DFT results

Formula & Symmetry & Case & Theory & Remark & Result \\
\hline
amorphous InGaZnO$_4$ & - & Ga atom (neighbours O at 1.81, 1.83 and 1.86 Å; H at 1.63 Å; nearest metal Zn at 2.69 Å; 1.63 Å from the defect) at an O vacancy holding one H (charge +1; as H on metal; the missing O was bonded to 1 In, 1 Ga and 1 Zn; nearest metals Zn at 2.0 Å, Ga at 2.0 Å, In at 2.5 Å, Ga at 2.7 Å and Ga at 3.1 Å) & r2SCAN ΔSCF & not checked against measurements; a learned potential made the glass; without the cell's charged background, about 0.2 eV higher per unit of positive charge & E$_B$(Ga 2p) − ⟨E$_B$(Ga 2p, defect-free film)⟩ 0.10 eV \\
wurtzite GaN & P63mc & S on N's site next to interstitial N, charge 0, atom: Ga with 3 N at 1.91 to 1.92 Å and 1 S at 2.16 Å, 2.2 Å from the defect & r2SCAN ΔSCF & such values missed their lab check, which had only other elements & Ga 2p binding energy shift with respect to the pristine bulk 0.15 eV; initial-state term of ΔE$_B$(Ga 2p) (defective minus perfect crystal) 0.37 eV; final-state contribution to the Ga 2p core-level shift relative to the perfect crystal -0.22 eV \\
amorphous In-Ga-Zn oxide (In:Ga:Zn = 4:1:1) & - & Ga atom (with a share of the trapped electrons; neighbours O at 1.94, 1.97, 2.01 and 2.02 Å; nearest metal In at 2.77 Å; 4.69 Å from the defect) at interstitial H (charge -1; as a hydroxyl; nearest metals In at 2.6 Å, In at 2.6 Å, Zn at 2.7 Å, In at 2.8 Å and In at 2.8 Å) & LAK ΔSCF on r2SCAN geometries & not checked against measurements; a learned potential made the glass; metals trap two of the electrons, and in HSE06 such forms are almost never as stable as charge +1; without the cell's charged background, about 0.2 eV higher per unit of positive charge & E$_B$(Ga 2p) − ⟨E$_B$(Ga 2p, defect-free film)⟩ -0.01 eV \\
In-Ga-O in the amorphous phase (In:Ga at. ratio 3:1) & - & Ga atom (neighbours O at 1.79, 1.84, 1.85 and 1.91 Å; nearest metal In at 2.98 Å), quenched structure 2, no defects & HSE06 ΔSCF on r2SCAN geometries & not checked against measurements; a learned potential made the glass & E$_B$(Ga 2p) − ⟨E$_B$(Ga 2p, defect-free film)⟩ -0.19 eV \\
amorphous In-Ga-Zn-O (In:Ga:Zn = 5:1:6) & - & Ga atom (neighbours O at 1.83, 1.84, 1.84 and 1.90 Å; nearest metal In at 3.06 Å), quenched structure 3, no defects & r2SCAN ΔSCF & not checked against measurements; a learned potential made the glass & E$_B$(Ga 2p) − ⟨E$_B$(Ga 2p, defect-free film)⟩ -0.15 eV \\
all-amorphous Al$_2$O$_3$-on-InGaZn$_4$O$_7$ stack & - & Ga atom (bonded to 3 O at 1.86 to 1.89 Å and 1 N at 1.88 Å; bonded to the added N; 0.4 Å into the amorphous Al2O3 from the interface) at an O vacancy with added NH (charge 0; at the interface) in a stack & HSE06 ΔSCF & atoms' shifts narrowly missed their lab check; one small model of the interface; includes a wider rearrangement of the stack; atoms move off their sites & Ga 2p binding energy shift with respect to the same atom without the defect -0.81 eV \\
amorphous In-Ga-Zn-O (In:Ga:Zn = 2:3:1) & - & Ga atom (neighbours O at 1.81, 1.81, 1.83 and 1.94 Å; nearest metal Zn at 2.79 Å; 2.73 Å from the defect) at an O vacancy (charge +2; the missing O was bonded to 2 Ga and 1 Zn; nearest metals Zn at 1.6 Å, Ga at 2.4 Å, Ga at 2.7 Å, Zn at 3.5 Å and Ga at 3.5 Å) & LAK ΔSCF on r2SCAN geometries & not checked against measurements; a learned potential made the glass; without the cell's charged background, about 0.2 eV higher per unit of positive charge & E$_B$(Ga 2p) − ⟨E$_B$(Ga 2p, defect-free film)⟩ 0.18 eV \\
pseudomorphic Al0.25Ga0.75N on GaN(0001) & - & Ga atom (bonded to 1 H at 1.84 Å and 4 N at 1.98 to 2.04 Å; bonded to the added H; 4.2 Å into the Al0.25Ga0.75N from the interface at the Ga face (0001) of GaN) (the lower in binding energy of 2 such) at interstitial H (charge -1; 4.8 Å into the Al0.25Ga0.75N from the interface at the Ga face (0001) of GaN) in a stack & PBEsol ΔSCF on HSE06 geometries & atoms' shifts narrowly missed their lab check; one small model of the interface; the alloy is an ordered stand-in & Ga 2p binding energy shift with respect to the same atom without the defect -0.68 eV; initial-state contribution to the Ga 2p core-level shift relative to the same atom without the defect -0.69 eV; final-state term of ΔE$_B$(Ga 2p) relative to the same atom in the defect-free model 0.01 eV \\
In-Ga-O in the amorphous phase (In:Ga at. ratio 1:5) & - & Ga atom (with a share of the trapped electrons; neighbours O at 1.86, 1.88 and 1.89 Å; nearest metal Ga at 2.56 Å; 1.65 Å from the defect) at an O vacancy (charge 0; the missing O was bonded to 4 Ga; nearest metals Ga at 1.3 Å, Ga at 1.6 Å, Ga at 2.3 Å, Ga at 2.3 Å and Ga at 3.4 Å) & r2SCAN ΔSCF & not checked against measurements; a learned potential made the glass & E$_B$(Ga 2p) − ⟨E$_B$(Ga 2p, defect-free film)⟩ -0.50 eV \\
Ga-Zn-O in the amorphous phase (Ga:Zn at. ratio 2:1) & - & Ga atom (with a share of the trapped electrons; neighbours O at 1.88, 1.89 and 1.90 Å; nearest metal Ga at 2.42 Å; 3.06 Å from the defect) at an O vacancy holding one H (charge -1; as H on metal; the missing O was bonded to 3 Ga; nearest metals Ga at 1.8 Å, Ga at 2.4 Å, Ga at 2.5 Å, Ga at 2.6 Å and Zn at 3.0 Å) & r2SCAN ΔSCF & not checked against measurements; a learned potential made the glass; metals trap two of the electrons, and in HSE06 such forms are almost never as stable as charge +1; without the cell's charged background, about 0.2 eV higher per unit of positive charge & E$_B$(Ga 2p) − ⟨E$_B$(Ga 2p, defect-free film)⟩ -0.46 eV \\
zinc-blende GaAs & - & $\mathrm{H_{i}}$-$\mathrm{V_{Ga}}$ complex, charge -2, atom: Ga with 4 As at 2.41 to 2.49 Å, 3.9 Å from the defect & HSE06 ΔSCF on r2SCAN geometries & such values missed their lab check, which had only other elements; one k-point can split like atoms by about 0.3 eV & Ga 2p binding energy shift with respect to the pristine bulk -0.63 eV \\
Ga-Zn-O in the amorphous phase (Ga:Zn at. ratio 1:5) & - & Ga atom (neighbours O at 1.82, 1.84, 1.88 and 1.89 Å; nearest metal Zn at 3.05 Å; 2.28 Å from the defect) at interstitial H (charge +1; as a hydroxyl; nearest metals Ga at 2.3 Å, Zn at 2.6 Å, Ga at 2.7 Å, Zn at 2.9 Å and Zn at 3.1 Å) & LAK ΔSCF on r2SCAN geometries & not checked against measurements; a learned potential made the glass; without the cell's charged background, about 0.2 eV higher per unit of positive charge & E$_B$(Ga 2p) − ⟨E$_B$(Ga 2p, defect-free film)⟩ 0.04 eV \\
β-Ga$_2$O$_3$ & - & $\mathrm{N_{O}}$-$\mathrm{Cl_{O}}$ complex, charge 0, on the O site with 3 Ga at 1.84 to 1.94 Å and the O site with 4 Ga at 1.87 to 2.07 Å, atom: Ga with 4 O at 1.94 to 2.06 Å, 1 N at 1.96 Å and 1 Cl at 2.44 Å, 2.0 Å from the defect & PBEsol ΔSCF on r2SCAN geometries & such values missed their lab check, which had only other elements & Ga 2p XPS chemical shift vs. the equivalent site in the defect-free crystal -0.11 eV; Ga 2p BE shift referenced to the mean over Ga sites in the pristine host -0.18 eV \\
amorphous Al2O3 on β-Ga2O3(-201) & - & Ga atom (bonded to 3 O at 1.78 to 1.81 Å and 1 F at 1.95 Å; bonded to the added F; 0.5 Å into the β-Ga2O3 from the interface) at an O vacancy with added F (charge +1; 1.1 Å into the β-Ga2O3 from the interface) in a stack & r2SCAN ΔSCF on HSE06 geometries & atoms' shifts narrowly missed their lab check; one small model of the interface; the glass has partly ordered & Ga 2p binding energy shift with respect to the same atom without the defect 1.06 eV \\
amorphous In-Ga-Zn-O (In:Ga:Zn = 1:3:2) & - & Ga atom (neighbours O at 1.86, 1.87, 1.92 and 1.96 Å; nearest metal Ga at 2.87 Å; 2.26 Å from the defect) at an O vacancy (charge +2; the missing O was bonded to 1 In and 2 Ga; nearest metals Ga at 2.3 Å, In at 2.3 Å, Ga at 2.8 Å, Ga at 3.2 Å and Ga at 3.2 Å) & LAK ΔSCF on r2SCAN geometries & not checked against measurements; a learned potential made the glass; without the cell's charged background, about 0.2 eV higher per unit of positive charge & E$_B$(Ga 2p) − ⟨E$_B$(Ga 2p, defect-free film)⟩ 0.89 eV \\
amorphous In-Ga-Zn-O (In:Ga:Zn = 1:1:2) & - & Ga atom (with a share of the trapped electrons; neighbours O at 1.86, 1.92 and 1.96 Å; nearest metal Zn at 2.57 Å; 1.54 Å from the defect) at an O vacancy (charge 0; the missing O was bonded to 1 Ga and 2 Zn; nearest metals Ga at 1.5 Å, Zn at 1.6 Å, Zn at 2.0 Å, Zn at 3.5 Å and Zn at 3.6 Å) & LAK ΔSCF on r2SCAN geometries & not checked against measurements; a learned potential made the glass & E$_B$(Ga 2p) − ⟨E$_B$(Ga 2p, defect-free film)⟩ -0.23 eV \\
all-amorphous Al$_2$O$_3$-on-InGa$_3$Zn$_2$O$_8$ stack & - & Ga atom (bonded to 4 O at 1.86 to 1.93 Å; 2.0 Å from the defect's centre; 0.9 Å into the amorphous Al2O3 from the interface) at an O vacancy with added 2 H (charge +2; 0.9 Å into the amorphous InGa3Zn2O8 from the interface) in a stack & r2SCAN ΔSCF on HSE06 geometries & atoms' shifts narrowly missed their lab check; one small model of the interface; includes a wider rearrangement of the stack; includes this model's interface dipole & Ga 2p binding energy shift relative to the average inside the defect-free amorphous InGa$_3$Zn$_2$O$_8$ 0.68 eV \\
amorphous In-Ga-Zn oxide (In:Ga:Zn = 2:1:2) & - & Ga atom (neighbours O at 1.89, 1.90, 1.93 and 1.96 Å; H at 1.74 Å; nearest metal Zn at 2.78 Å; 1.74 Å from the defect) at interstitial H (charge -1; as H on metal; nearest metals Ga at 1.7 Å, Ga at 1.8 Å, In at 2.7 Å, Zn at 3.0 Å and Ga at 3.3 Å) & LAK ΔSCF on r2SCAN geometries & not checked against measurements; a learned potential made the glass; usually not the lowest form at this charge; without the cell's charged background, about 0.2 eV higher per unit of positive charge & E$_B$(Ga 2p) − ⟨E$_B$(Ga 2p, defect-free film)⟩ -0.06 eV \\
pseudomorphic In$_{0.5}$Ga$_{0.5}$As/InP(001) & - & Ga atom (bonded to 4 As at 2.48 Å; 2.2 Å into the In0.5Ga0.5As from the interface) in a stack & PBEsol ΔSCF on HSE06 geometries & atoms' shifts narrowly missed their lab check; one small model of the interface; the alloy is an ordered stand-in & Ga 2p BE shift (reference: mean peak position inside the In$_{0.5}$Ga$_{0.5}$As) 0.01 eV; initial-state (IS) term of the Ga 2p core-level shift (CLS) with the mean line inside the In$_{0.5}$Ga$_{0.5}$As set to zero 0.00 eV; screening contribution to the Ga 2p binding energy shift relative to the average in the In$_{0.5}$Ga$_{0.5}$As interior 0.01 eV \\
zinc-blende GaP & - & $\mathrm{Ga_{i}}$, charge +1, atom: Ga with 4 Ga at 2.57 Å and 6 P at 2.75 to 2.76 Å, part of the defect & PBEsol ΔSCF on r2SCAN geometries & such values missed their lab check, which had only other elements & Ga 2p binding energy shift with respect to the pristine bulk 0.15 eV \\
amorphous In-Ga-Zn-O (In:Ga:Zn = 2:2:1) & - & Ga atom (neighbours O at 1.86, 1.88, 1.89, 2.02 and 2.08 Å; nearest metal Ga at 3.03 Å; 2.83 Å from the defect) at interstitial H (charge +1; as a hydroxyl; nearest metals Ga at 2.5 Å, In at 2.7 Å, Ga at 2.8 Å, Zn at 2.8 Å and In at 2.9 Å) & r2SCAN ΔSCF & not checked against measurements; a learned potential made the glass; without the cell's charged background, about 0.2 eV higher per unit of positive charge & E$_B$(Ga 2p) − ⟨E$_B$(Ga 2p, defect-free film)⟩ 0.66 eV \\
amorphous In-Ga-Zn oxide (In:Ga:Zn = 3:1:1) & - & Ga atom (with a share of the trapped electrons; neighbours O at 1.85, 1.86 and 1.90 Å; nearest metal Ga at 2.34 Å; 5.69 Å from the defect) at interstitial H (charge -1; as a hydroxyl; nearest metals Ga at 2.5 Å, In at 2.7 Å, In at 3.0 Å, In at 3.0 Å and In at 3.3 Å) & r2SCAN ΔSCF & not checked against measurements; a learned potential made the glass; it may ionize in a larger cell; metals trap two of the electrons, and in HSE06 such forms are almost never as stable as charge +1; includes a lasting rearrangement of the glass; without the cell's charged background, about 0.2 eV higher per unit of positive charge & E$_B$(Ga 2p) − ⟨E$_B$(Ga 2p, defect-free film)⟩ -0.72 eV \\
alpha-Al$_2$O$_3$ & R$\bar{3}$c, #167 & $\mathrm{Ga_{Al}}$-$\mathrm{C_{O}}$ complex, charge -2, atom: Ga with 1 C at 1.86 Å and 5 O at 1.90 to 2.26 Å, part of the defect & HSE06 ΔSCF on r2SCAN geometries & such values missed their lab check, which had only other elements & Ga 2p binding energy minus that of gallium substituting for aluminum in charge state 0 -1.69 eV \\
pseudomorphic Al0.25Ga0.75As on GaAs(001) & - & Ga atom (bonded to 4 As at 2.46 Å; 0.7 Å into the Al0.25Ga0.75As from the interface) in a stack & HSE06 ΔSCF & atoms' shifts narrowly missed their lab check; one small model of the interface; the alloy is an ordered stand-in; includes this model's interface dipole & Ga 2p BE shift (reference: mean peak position inside the GaAs) 0.03 eV \\
amorphous In-Ga-Zn-O (In:Ga:Zn = 1:4:1) & - & Ga atom (neighbours O at 1.82, 1.87, 1.88 and 1.88 Å; nearest metal Ga at 2.87 Å; 3.72 Å from the defect) at interstitial H (charge +1; as a hydroxyl; nearest metals In at 2.5 Å, In at 2.7 Å, Ga at 3.0 Å, In at 3.2 Å and In at 3.3 Å) & HSE06 ΔSCF on r2SCAN geometries & not checked against measurements; a learned potential made the glass; without the cell's charged background, about 0.2 eV higher per unit of positive charge & E$_B$(Ga 2p) − ⟨E$_B$(Ga 2p, defect-free film)⟩ 0.34 eV \\
amorphous In-Ga-Zn oxide (In:Ga:Zn = 1:1:4) & - & Ga atom (neighbours O at 1.82, 1.85, 1.91 and 1.92 Å; nearest metal Zn at 2.96 Å), defect-free, quenched sample 3 & LAK ΔSCF on r2SCAN geometries & not checked against measurements; a learned potential made the glass & E$_B$(Ga 2p) − ⟨E$_B$(Ga 2p, defect-free film)⟩ 0.15 eV \\
Ga-Zn-O in the amorphous phase (Ga:Zn at. ratio 5:1) & - & Ga atom (with a share of the trapped electrons; neighbours O at 1.88, 1.90 and 1.91 Å; nearest metal Ga at 2.44 Å; 1.65 Å from the defect) at an O vacancy (charge 0; the missing O was bonded to 3 Ga; nearest metals Ga at 1.5 Å, Ga at 1.6 Å, Ga at 2.2 Å, Ga at 3.4 Å and Ga at 3.7 Å) & HSE06 ΔSCF on r2SCAN geometries & not checked against measurements; a learned potential made the glass & E$_B$(Ga 2p) − ⟨E$_B$(Ga 2p, defect-free film)⟩ -0.29 eV \\
amorphous In-Ga-Zn-O (In:Ga:Zn = 4:2:3) & - & metal with a share of the trapped electrons at an O vacancy (charge 0) & LAK ΔSCF on r2SCAN geometries & not checked against measurements; a learned potential made the glass; some sites may ionize in a larger cell & Ga 2p ⟨ΔE$_b$⟩ over 9 Ga sites (zero at the mean Ga binding energy of the film without defects) -0.31 eV; Ga 2p BE shift vs. the defect-free film's Ga mean (lowest of 9 Ga sites) -0.60 eV; XPS binding-energy shift of Ga 2p from the gallium average in the defect-free film (highest value among 9 sites where the probed atom is Ga) -0.07 eV; intersite spread in the chemical shift of the Ga 2p photoelectron binding energy (1σ, restricted to the 9 sites where that atom is Ga) 0.20 eV \\
all-amorphous HfO$_2$-on-InGaZnO$_4$ stack & - & Ga atom (bonded to 3 O at 1.91 to 2.00 Å and 1 In at 2.96 Å; 1.6 Å from the defect's centre; 6.6 Å into the amorphous InGaZnO4 from the interface) at an O vacancy (charge 0; 6.5 Å into the amorphous InGaZnO4 from the interface) in a stack & r2SCAN ΔSCF on HSE06 geometries & atoms' shifts narrowly missed their lab check; one small model of the interface & Ga 2p binding energy shift with respect to the same atom without the defect -0.50 eV \\
pseudomorphic In$_{0.5}$Ga$_{0.5}$P/GaAs(001) & - & mean line of the regular Ga atoms inside the In0.5Ga0.5P in a stack & HSE06 ΔSCF & one small model of the interface; the alloy is an ordered stand-in; includes this model's interface dipole & Ga 2p BE shift (reference: mean peak position inside the GaAs) 0.17 eV \\
amorphous In-Ga-Zn oxide (In:Ga:Zn = 3:2:1) & - & Ga atom (neighbours O at 1.77, 1.85, 1.87 and 1.89 Å; nearest metal Zn at 2.78 Å; 3.78 Å from the defect) at interstitial H (charge +1; as a hydroxyl; nearest metals In at 2.4 Å, In at 2.6 Å, Ga at 2.6 Å, Ga at 2.6 Å and Zn at 2.7 Å) & HSE06 ΔSCF on r2SCAN geometries & not checked against measurements; a learned potential made the glass; without the cell's charged background, about 0.2 eV higher per unit of positive charge & E$_B$(Ga 2p) − ⟨E$_B$(Ga 2p, defect-free film)⟩ 0.35 eV \\
amorphous In-Ga-Zn-O (In:Ga:Zn = 2:1:1) & - & Ga atom (with a share of the trapped electrons; neighbours O at 1.85, 1.87 and 1.96 Å; nearest metal In at 2.74 Å; 3.33 Å from the defect) at interstitial H (charge -1; as a hydroxyl; nearest metals In at 2.5 Å, In at 2.7 Å, Zn at 2.7 Å, In at 2.8 Å and Ga at 3.0 Å) & LAK ΔSCF on r2SCAN geometries & not checked against measurements; a learned potential made the glass; metals trap two of the electrons, and in HSE06 such forms are almost never as stable as charge +1; includes a lasting rearrangement of the glass; without the cell's charged background, about 0.2 eV higher per unit of positive charge & E$_B$(Ga 2p) − ⟨E$_B$(Ga 2p, defect-free film)⟩ -0.21 eV \\